Compound  System  Method  Mean bond length of oxygen atoms [Å]
vacancy-compensated N-doped tetragonal Hf0.5Zr0.5O2 (P42/nmc), with N on 3.12% of anion sites and vacancies on 1.56% of O sites  in-plane lattice fixed to the polar phase's (001) plane at 0% biaxial strain, most stable orientation of this phase, one Hf16Zr16O61N2 special quasirandom structure  r2SCAN+rVV10  2.138
ZrO2:Y,Nb (6.25 and 6.25 cat%, respectively) in the monoclinic P21/c phase  in-plane lattice fixed to the polar phase's (001) plane at +2% biaxial strain, most stable orientation of this phase, one Zr28Y2Nb2O64 special quasirandom structure  r2SCAN+rVV10  2.138